Simulation summary

the Ruddlesden–Popper (RP) compound Sr₂TiO₄ ((001) film at -3% biaxial strain, space group Cmce) was studied in DFT-LDA (remark: not checked against measurements), where its ΔE_strain relative to the unstrained structure equals 164.7 meV per formula unit and its average in-plane normal stress (positive in tension) equals -8.5 GPa.
Within DFT-LDA, rutile-phase TiO₂ ((100) film at +0.5% biaxial strain, space group Pnnm) (remark: not checked against measurements) is found to have a ΔE_strain relative to the unstrained structure of 1.6 meV per formula unit and an average in-plane normal stress (positive in tension) of 1.6 GPa.
Within r2SCAN+rVV10, Sr-site-substituted SrTiO₃ in the perovskite structure (3 Ba per 4 f.u.) (lowest arrangement found, (111) film at 0% biaxial strain, space group Pm) (remark: not checked against measurements; for one orientation of the dopants) is found to have a ΔE_strain relative to the unstrained structure of -0.3 meV per formula unit and an average in-plane normal stress (positive in tension) of -0.1 GPa.
Within DFT-LDA, the Ruddlesden–Popper (RP) compound Ca₂ZrO₄ ((001) film under 0% biaxial strain, Pbca) (remark: not checked against measurements) is found to have a ΔE_strain relative to the unstrained structure of 13.1 meV per formula unit and an average in-plane normal stress (positive in tension) of 0.0 GPa.